Simulation summary

Formula; Symmetry; Theory; Result; observed
Cs4Au6S5; P31m, no. 157; r²SCAN+rVV10 shifted to the HSE06 gap; "n(0) 2.19; ε∞ 4.81; refractive index at 589 nm 2.30; birefringence Δn at long wavelengths 0.154; optical anisotropy Δn (589 nm) 0.187; Abbe no. 14"; -
strontium dicarbide; C2/m, no. 12; r²SCAN; heat of formation -0.14 eV per atom; SrC2 (tetragonal, I4/mmm): formation enthalpy -84 kJ/mol
La4SbTe3; I4/mmm; r²SCAN+rVV10; "Im ε_inter at ħω = 0.5 eV 3.6; Im ε_inter at ħω = 0.75 eV 1.3; Im ε_inter at ħω = 1 eV 1.0; Im ε_inter at ħω = 1.25 eV 1.4; Im ε_inter at ħω = 1.5 eV 1.9; Im ε_inter at ħω = 2 eV 4.5"; -
Ni2GeSe3; P-3m1; r²SCAN+rVV10; mean atomic volume 17.5 A^3/atom; -